DFT results

| Formula | Symmetry | System | Functional | Result |
|---|---|---|---|---|
| orthorhombic RaCu2Te2 | Pnma, No. 62 | - | r2SCAN+rVV10 | density 7.68 g/cm³; energy above competing phases 22 meV/atom; cohesive energy 3.80 eV/atom |
| monoclinic LiCd2InS4 | P2/m, No. 10 | - | G0W0@r2SCAN | calculated band gap by G0W0 2.48 eV |
| tetragonal NaIn7As6Te2 | P-4m2, No. 115 | - | DFT (r2SCAN) | formation energy -0.5 eV per atom |
| tetragonal TaFeCo2 | P4/mmm, No. 123 | - | DFT (r2SCAN) | net magnetic moment 1.6 μB per atom |
| orthorhombic MgCdS2 | Pna21, No. 33 | (120)-oriented surface | DFT (r2SCAN) | surface energy 0.5 J/m² |
| tetragonal La2S3 | I-42d, No. 122 | - | DFT (r2SCAN) | net magnetic moment 0.0 μB per atom |
| trigonal Zr6O | P-31m, No. 162 | - | DFT (r2SCAN) | formation energy -0.9 eV per atom |
| triclinic CuIn11W12O48 | P1, No. 1 | - | hybrid DFT (HSE06) | calculated band gap 1.6 eV |
| triclinic Mn6VSi11O30 | P1, No. 1 | - | r2SCAN+U | volume 10 Å³ per atom |
| tetragonal Sr2MgSb2 | P42/mcm, No. 132 | - | hybrid DFT (HSE06) | calculated least direct gap 0.83 eV |
| CaY2ZrS6 | C2/m | - | r2SCAN+rVV10 | bulk modulus 46 GPa |
| La3Al8C8 | P-3m1 | (0001) surface | DFT (r2SCAN) | surface energy 1.1 J/m² |